According to SCAN+rVV10, trigonal BaSi2 [P-3m1] (-1.5% biaxial strain in the (11-20) plane) (remark: doubtful) has a mean magnitude of the group velocity on the Fermi surface of 5.747 10⁵ m/s.
At the PET-OMat-S+D3(BJ) (machine-learned potential) level, the magnesium gallium tin oxide MgGa2SnO6 [P-3m1, trigonal] (remark: without LO-TO splitting) shows a highest Γ-point phonon frequency of 781 cm^-1.